Calculated properties

According to r²SCAN, the Hf-Si pair (Hf_Al–Si_Al) in corundum (Al2O3) (charge 0, atom: Si with 3 O at 1.72 Å, part of the defect) has a ground-state q_Bader(Si) of 2.00 e.